{"compound": "Cl4Fr2I2Mn", "space_group": "I4/mmm", "method": "HISS", "V/N [A^3/atom]": 35.1}
{"compound": "Cu3Sc3SiSe8", "space_group": "P-4", "system": "-2.4% biaxial strain in the (001) plane", "method": "HSE06", "V/N [A^3/atom]": 24.7}
{"compound": "AlBTe4Zn", "space_group": "I-4", "method": "LDA+U", "electron effective mass [m_e]": 0.41}
{"compound": "Ba2NiPt2", "space_group": "P-3m1", "method": "PET-OMat-S (machine-learned potential)", "excess enthalpy over a mechanical mixture of P-3m1 Ba2Ni3 and P-3m1 Ba2Pt3 [meV/atom]": -46.36}
{"compound": "ZrIn3", "space_group": "I4/mmm", "system": "+1.2% biaxial strain in the (001) plane", "method": "PBEsol", "lowest zone-centre optic mode frequency (negative when imaginary) [cm⁻¹]": 77.58}
{"compound": "Zn2SiO4-III", "space_group": "Pnma", "system": "+1.5% shear strain between [001] and [010]", "method": "rigid-ion Morse (force field)", "lowest zone-centre optic mode frequency (negative when imaginary) [cm⁻¹]": 70.12}
{"compound": "CdMgO4V", "space_group": "Cm", "method": "HSE12", "transverse elastic wave velocity in the polycrystal [km s⁻¹]": 3.158, "Debye characteristic temperature from elastic data [K]": 459.1}
{"compound": "CuPt4Ta3", "space_group": "Pmmm", "method": "r2SCAN", "V/N [A^3/atom]": 15.6}